DFT results

When the Zr interstitial in Si (charge +1, spin 3/2, about Td symmetry, nucleus: Si with 4 Si at 2.35 to 2.36 Å, 6.1 Å from the atom with the most spin, mean of 24 alike) is calculated with r2SCAN on HSE06 geometries (remark: the isotropic part lacks core polarization), the ²⁹Si isotropic hyperfine coupling constant is -2.74 MHz and the silicon-29 dipolar hyperfine coupling constant (A∥ − A_iso)/2 is -0.33 MHz.